Simulation summary

| crystal | symmetry | theory | lowest optical phonon at the zone centre (negative if imaginary) [cm⁻¹] |
|---|---|---|---|
| Hf2Ti2VN5 | C2/m | MACE-MPA-0 (machine-learned potential) | 106.8 |